{"compound": "Sr6N3ClF2", "space_group": "P-3m1", "method": "r²SCAN", "average QTAIM charge of Sr [e]": 1.45, "average QTAIM charge of N [e]": -2.00, "average QTAIM charge of Cl [e]": -0.86, "average QTAIM charge of F [e]": -0.91}
{"compound": "RbMnPaN3", "space_group": "P21/m", "method": "r²SCAN", "spacing between the uppermost valence band and the next one of like spin [eV]": 0.06}
{"compound": "CuAuSe3S", "space_group": "P21/m", "method": "r²SCAN+SOC", "band gap E_g including spin-orbit coupling (r2SCAN) [eV]": 0.21}
{"compound": "triclinic Li4Cr2Sn3V3O16", "space_group": "P1, no. 1", "method": "r²SCAN+U", "magnetic moment [Bohr magnetons per atom]": 0.0}
{"compound": "orthorhombic Sc3GeN", "space_group": "Cmcm, no. 63", "method": "r²SCAN", "average QTAIM charge of Sc [e]": 1.43, "average QTAIM charge of Ge [e]": -2.08, "average QTAIM charge of N [e]": -2.03}
{"compound": "hexagonal Y2RuIn3", "space_group": "P6_3/mmc, no. 194", "method": "r²SCAN", "imaginary part of the interband dielectric function at 3 eV": 16, "imaginary part of the interband dielectric function at 5 eV": 9.6}
{"compound": "monoclinic La6AsTe5", "space_group": "C2/m, no. 12", "method": "r²SCAN+rVV10", "number of electrons in occupied 5d states per La atom": 2.2, "number of electrons in occupied 4f states per La atom": 0.2, "occupied La 4f band centre relative to E_F [eV]": -2.12, "number of electrons in occupied 4s states per As atom": 1.5, "occupied As 4s band centre relative to E_F [eV]": -10.76, "number of electrons in occupied 4p states per As atom": 3.7}
{"compound": "monoclinic Zr2Ni6Si", "space_group": "C2/m, no. 12", "method": "r²SCAN", "average QTAIM charge of Zr [e]": 1.63, "average QTAIM charge of Ni [e]": -0.53, "average QTAIM charge of Si [e]": -0.09}